Calculated properties

Crystal  Case  Method  Remark  Result
amorphous Si3N4 with surface densities of 4.3 NH2 and 4.3 NH per nm²  reaction N-[C4H8O]* + RuCp2 → N-Ru(C5H5)* + [C4H8O]C5H5* (RuCp2 = bis(cyclopentadienyl)ruthenium) at a full inhibitor layer of butanal (bound by butanal → C4H8O*; 0.9 per nm²), 1.16 nm² cell  r²SCAN+rVV10  not checked against measurements; its edge-sharing tetrahedra may be unusually reactive; one patch of a glass that a learned potential made; the slab has a lower form  adsorbed-product state energy with respect to the isolated reactants 1.74 eV
the reaction Al(C2H5)3* + TiI4* → Al(C2H5)3I* + TiI3* on Al-terminated γ-TiAl(110)  -  RPBE//rev-vdW-DF2  this method puts whole depositions too far uphill; may include the slab's own magnetism; an adsorbed state has a lower form, perhaps behind a barrier  ΔE_rxn (species adsorbed separately) -1.20 eV
pristine Ru(0001)  reaction Ru(EtCp)(dmpd) → C14H19Ru* + H* (by C-H scission; Ru(EtCp)(dmpd) = (2,4-dimethylpentadienyl)(ethylcyclopentadienyl)ruthenium) at a full inhibitor layer of 3-hexyne (bound by hexyne → C6H9* + ½ H2; 3.2 per nm²), less one molecule per cell,, 1.57 nm² cell  optB88-vdW//r²SCAN+rVV10  not checked against measurements  adsorbed-product state energy with respect to the isolated reactants 0.33 eV
dissociation step *Mo(C6H6)(CO) → *Mo(CO) + *C6H6 on the (110) facet of Mo  -  r²SCAN+rVV10//rev-vdW-DF2  this method puts whole depositions too far uphill; close to its periodic image, so may depend on the cell's size  ΔE_rxn (species adsorbed separately) 0.50 eV
elementary step MoO(NH)Cl* → MoONCl* + H* on β-Mo2N(001) (Mo/N termination)  -  r²SCAN+rVV10//rev-vdW-DF2  this method puts whole depositions too far uphill  ΔE_rxn (species adsorbed separately) -0.22 eV
conversion of adsorbed CH3C(O)NC and adsorbed oxygen into adsorbed CH2C(O)NC and adsorbed OH on Ni(111)  -  rev-vdW-DF2  not checked against measurements  ΔE_rxn (species adsorbed separately) 0.93 eV
Cu2O(100) with bridging OH at an areal density of 5.6/nm², standing in for copper's native oxide  reaction Mo(C6H6)2 → Mo(C6H6)* + C6H6, 1.43 nm² cell  r²SCAN+rVV10  not checked against measurements; a structure isn't fully relaxed  reaction energy from the separated reactants to the separated products 0.15 eV; overall energy change from isolated reactants to isolated products (with annealing of the surface) -0.07 eV
dissociation of adsorbed SiH3N(CH3)2 into adsorbed N(CH3)2 and SiH3 on the Si-terminated (112) surface of tetragonal MoSi2  -  r²SCAN+rVV10//rev-vdW-DF2  not checked against measurements  ΔE_rxn (species adsorbed separately) -0.54 eV
α-cristobalite SiO2(101) with 4.9 single silanols per nm²  reaction O-Hf(NEtMe)3* + O → O-Hf(NEtMe)2(NMeCHMe)* + OH (hydrogen abstraction by a radical; following O-H* + Hf(NEtMe)4 → O-Hf(NEtMe)3* + HNEtMe; the grafted Hf is bonded to one O and one OH of the surface), 1.63 nm² cell  ωB97M-V//r²SCAN+rVV10  not checked against measurements  reaction energy from separated reactants to separated products -0.49 eV
reaction Co(Me-amd)* → Co(CH3NC(CH3)NCH2)* + H* on Co/Si-terminated CoSi2(110)  Me-amd: N,N'-dimethylacetamidinate  rev-vdW-DF2  this method puts whole depositions too far uphill  ΔE_rxn (species adsorbed separately) 0.05 eV
splitting of chemisorbed SiHI2 into adsorbed SiI2 and a hydrogen adatom on Si-terminated NbSi2(10-12)  -  rev-vdW-DF2  not checked against measurements; the surface itself rearranges  ΔE_rxn (species adsorbed separately) -0.33 eV
otherwise clean Si(001)-(2×1) with one subsurface Ge atom directly below the reaction site  reaction GeH3* → GeH2* + H* (decomposition of an adsorbed fragment; the group's H moves to a surface Si atom that is two bonds from its site, and its Ge atom bonds to a surface Si atom that is three or more bonds from its site) at the two atoms of one dimer (Si-GeH3 and Si-H), 2.36 nm² cell  r²SCAN+rVV10  not checked against measurements  reaction energy to the product, at the best site found -1.09 eV